Simulation summary

crystal & case & method & remark & result \\
\hline
4H-CSi & As–Cl complex (As$_\text{Si}$–Cl$_\text{C}$), 4H polytype, charge -1, spin 1/2, on the hexagonal site of C and the hexagonal site of Si, about C1 symmetry, nucleus: Si with 4 C at 1.88 to 1.89 Å, 2.67 Å from the atom with the most spin & r2SCAN on HSE06 geometries & - & site spin magnetisation (Voronoi-cell integration) 0.056 electrons \\
the aqueous oxidation of the Si-C bond of Si(OH)2F-CH3 (a cluster model of a low-k organosilicate) by H2SO5 & 3 further explicit waters, etchant at 1 mol/L, its parts already together, multistep oxidation & LC-ωPBE-D3(BJ)/SMD//B3LYP-D4 & this method missed its lab check & ΔG‡ at 25 °C (maximum rise in G from the reactants or any prior minimum) 167.1 kJ/mol; log10 of the per-bond transition state theory rate in s⁻¹ at 25 °C with 1 M preformed etchant complex -16.5 \\